DFT results

## B1 Rb1 Se3 (space group P2_1/c), -0.8% isotropic strain within the (100) plane
PBEsol results
hole conductivity effective mass (directional harmonic mean): 0.983 m_0
total energy per atom referenced to zero strain: 0.671 meV/atom
average in-plane stress (tensile positive): -0.342 GPa

## ZrS2, sheet
optB88-vdW results
computed minimum direct band gap: 1.697 eV

## Bi1 Ga1 Ni3 (space group P-6m2)
LDA results
minimum optical phonon frequency ω_min at the Γ point (imaginary modes negative): 56.50 1/cm

## Al1 Ba1 Si1 (space group P-6m2), -1.5% isotropic strain within the (0001) plane
PET-OMAD-S (machine-learned potential) results
cell volume per atom: 26.3 Å³/atom

## S5 Ta1 V1 (space group I4mm)
LAK results
density of states within about 0.2 eV of the Fermi energy: 0.554 states/eV per atom

## ordered W0.75Mo0.25Ge0.25Si1.75 (space group I4mm), +3% isotropic strain within the (110) plane
PBEsol results
density of states within about 0.4 eV of the Fermi energy: 0.200 states/eV per atom

## AgBiO2 (space group Pmc21), +1% biaxial strain in the (001) plane
PBE results
lattice parameter along the a axis: 4.663 Å
lattice constant b: 6.024 Å
lattice constant c: 4.806 Å
mass density: 8.581 g/cm^3
average nearest-neighbor distance: 2.271 Å
minimum first-shell distance around Ag: 2.404 Å

## Cd1 Te1 (space group P6_422)
GW (G0W0 from PBE) results
computed bandgap energy: 0.66 eV
observed: Cd1 Te1 (zincblende, F-43m): band gap = 1.49 eV (298 K, direct)

## Co1 Ge1 Ni3 Si3 (space group Pm), +2% isotropic strain within the (001) plane
PBEsol results
maximum distance from Ge to its first-shell neighbors: 2.712 Å
lattice strain perpendicular to the (001) planes: -1.950 %

## C1 Cr1 N1 Ti1 (space group R3m), -3% biaxial strain in (0001), no Poisson relaxation
PBEsol results
remark: doubtful
net spin moment: 0.15 Bohr magnetons per atom

## B6AsSb5 (space group P3m1)
HSE06@PBE results
computed minimum direct band gap: 1.493 eV

## Al3 Cu1 Ni1 (space group P3m1)
SCAN results
density of states within about 0.2 eV of the Fermi energy: 0.190 states/eV per atom

## Cu6 Ge2 Ni7 (space group Fd-3m)
PBE results
lattice parameter along the a axis: 11.31 Å

## P2 Pb1 Si1 (space group R3m), pressure: 1 GPa
r²SCAN results
computed minimum direct band gap: 1.293 eV

## Ba2 Nb1 O6 Sn1 (space group Pmm2)
MACE-MPA-0 (machine-learned potential) results
remark: doubtful; without LO-TO splitting
highest optical phonon frequency at Γ: 497 1/cm

## Hg1 K2 O2 (space group I4/mmm), uniaxially strained by -1% along [110]
PBE+SOC results
total energy per atom referenced to zero strain: 0.405 meV/atom
tension-positive uniaxial stress: -0.610 GPa